Simulation summary

With DFT-r2SCAN, we obtain for a (110)-oriented slab of Co<sub>5</sub>Pt<sub>4</sub> (~11 Å slab cut parallel to {100} of the cubic parent structure, with Ni occupying the outermost Co sites) a net magnetization of 1.13 μ_B/atom.